First-principles data

We ran r²SCAN on a Zn atom (bonded to 4 O; to 5 O without the defect; 2.53 Å from the defect) at an O vacancy holding one H (charge +1; as H on metal; the missing O was bonded to 1 In, 1 Ga and 1 Zn; nearest metals Ga at 2.0 Å, In at 2.3 Å, Zn at 2.5 Å, Ga at 2.8 Å and Ga at 3.2 Å) in InGaZnO<sub>4</sub> in the amorphous state (remark: such values missed their lab check; a learned potential made the glass) and found that its zinc-67 quadrupolar coupling C_Q is 46.0 MHz and its quadrupolar asymmetry is 0.16.
When a Zn atom (bonded to 4 O; 3.11 Å from the defect) at interstitial H (charge +1; as a hydroxyl; nearest metals Zn at 2.2 Å, Zn at 2.5 Å, In at 2.6 Å, In at 2.8 Å and In at 2.8 Å) in In-Ga-Zn oxide (amorphous, 1:1:2 metal atomic ratio) is calculated with HSE06 on r2SCAN geometries (remark: such values missed their lab check; a learned potential made the glass), the zinc-67 quadrupolar coupling C_Q is 39.3 MHz.
When a Zn atom (bonded to 3 O and 1 H; to 4 O without the defect; 1.71 Å from the defect) at an O vacancy holding two H (charge 0; as two H on metals; the missing O was bonded to 1 Ga and 2 Zn; nearest metals Zn at 1.8 Å, Zn at 1.9 Å, Ga at 2.4 Å, Zn at 3.3 Å and Ga at 3.3 Å) in In-Ga-Zn oxide (amorphous, 1:1:4 metal atomic ratio) is calculated with LAK on r2SCAN geometries (remark: such values missed their lab check; a learned potential made the glass), the zinc-67 quadrupolar coupling C_Q is -19.6 MHz.
We ran r²SCAN on a Zn atom (bonded to 5 O; 3.53 Å from the defect) at interstitial H (charge -1; as a hydroxyl; nearest metals In at 2.5 Å, In at 2.6 Å, Zn at 2.6 Å, Zn at 2.7 Å and In at 2.9 Å) in In-Ga-Zn oxide (amorphous, 5:1:6 metal atomic ratio) (remark: such values missed their lab check; a learned potential made the glass; it may ionize in a larger cell; metals trap two of the electrons, and in HSE06 such forms are almost never as stable as charge +1; includes a lasting rearrangement of the glass) and found that its zinc-67 quadrupolar coupling C_Q is 15.3 MHz and its quadrupolar asymmetry is 0.10.
We ran LAK on r2SCAN geometries on a Zn atom (bonded to 4 O at 1.99 to 2.10 Å) in amorphous In-Zn mixed oxide with a molar In-to-Zn ratio of 1:3 (defect-free, melt-quenched sample 4) (remark: such values missed their lab check; a learned potential made the glass) and found that its zinc-67 quadrupolar coupling C_Q is 20.6 MHz.
When a Zn atom (bonded to 5 O at 1.92 to 2.29 Å) in In-Ga-Zn oxide (amorphous, 2:2:1 metal atomic ratio) (defect-free, melt-quenched sample 4) is calculated with r2SCAN with semicore states (remark: such values missed their lab check; a learned potential made the glass), the zinc-67 quadrupolar coupling C_Q is 23.8 MHz.
We ran HSE06 on r2SCAN geometries on a Zn atom (bonded to 4 O; 2.60 Å from the defect) at interstitial H (charge -1; as a hydroxyl; nearest metals Zn at 2.5 Å, Zn at 2.5 Å, Zn at 2.6 Å, Zn at 2.6 Å and Zn at 3.1 Å) in amorphous Ga-Zn mixed oxide with a molar Ga-to-Zn ratio of 1:5 (remark: such values missed their lab check; a learned potential made the glass; metals trap two of the electrons, and in HSE06 such forms are almost never as stable as charge +1; includes a lasting rearrangement of the glass) and found that its zinc-67 quadrupolar coupling C_Q is 29.0 MHz.
We ran LAK on r2SCAN geometries on a Zn atom (bonded to 3 O; to 4 O without the defect; 3.74 Å from the defect) at an O vacancy holding one H (charge -1; as H on metal; the missing O was bonded to 1 In and 3 Zn; nearest metals Zn at 1.8 Å, Zn at 2.2 Å, In at 2.3 Å, Zn at 2.5 Å and Zn at 3.1 Å) in amorphous In-Zn oxide (In:Zn = 1:5) (remark: such values missed their lab check; a learned potential made the glass; it may ionize in a larger cell; metals trap two of the electrons, and in HSE06 such forms are almost never as stable as charge +1) and found that its zinc-67 quadrupolar coupling C_Q is 22.7 MHz.